DFT results

compound & symmetry & measured & functional & bulk modulus K [GPa] \\
\hline
TaRhPb & F-43m & - & DFT (PBEsol) & 169 \\
In$_{4}$PAsSb$_{2}$ & I-42m & - & MACE-MPA-0 (machine-learned potential) & 47 \\
BaRh$_{2}$O$_{6}$ & P-31m & - & hybrid DFT (HSE06) & 97 \\
In$_{4}$Se$_{5}$S & Pm & - & DFT (PBEsol) & 28 \\
Ag$_{2}$NiSn & P4/mmm & - & MACE-MPA-0 (machine-learned potential) & 88 \\
BaLaCuSe$_{4}$ & I4mm & - & DFT (PBEsol) & 65 \\
WMoRu4Ir2 & Amm2 & - & DFT (PBEsol) & 353 \\
PbO & P6$_{3}$/mmc & PbO (massicot, Pbcm): bulk modulus 22.7 GPa (single crystal, isothermal, single-crystal XRD compression) & DFT (PBEsol) & 96 \\